Computed values

According to HSE, Ca on Si's site in 4H-SiC (space group P63mc) (4H polytype, charge -1, spin 1/2, on the quasi-cubic site of Si, about Cs symmetry, nucleus: Si with 4 C at 1.86 to 1.90 Å, 1.86 Å from the atom with the most spin, mean of 3 alike) (remark: the isotropic part lacks core polarization) has an isotropic ²⁹Si hyperfine parameter A$_{iso}$ of 28.3 MHz and a silicon-29 dipolar hyperfine coupling constant (A∥ − A$_{iso}$)/2 of 0.44 MHz.